Computed values

1. RbLiGe2Cl6 in No. 123, at 3 GPa: PBE cell length a 5.071 Å, unit-cell parameter c 10.19 Å, crystal density 2.856 g/cm3, average nearest-neighbor distance 2.733 Å, average distance from the Ge site to its 6 nearest neighbors 2.540 Å
2. CsCl-type TmCd in No. 221: LDA cell length a 3.634 Å, crystal density 9.738 g/cm3, average nearest-neighbor distance 3.147 Å; vs measured: a = 3.663 Å (CsCl type, 298 K)
3. LaScAl2O6 in No. 121, at 1.5 GPa: r2SCAN cell length a 5.214 Å, unit-cell parameter c 7.440 Å, crystal density 5.482 g/cm3, average nearest-neighbor distance 1.972 Å, average distance from the Sc site to its 4 nearest neighbors 2.175 Å
4. Ba2YCu3O8 in No. 123, at 2 GPa: r2SCAN cell length a 3.872 Å, unit-cell parameter c 11.36 Å, crystal density 6.654 g/cm3, average nearest-neighbor distance 2.098 Å, shortest Y–neighbor distance in the first coordination shell 2.385 Å, maximum first-shell bond length around yttrium 2.385 Å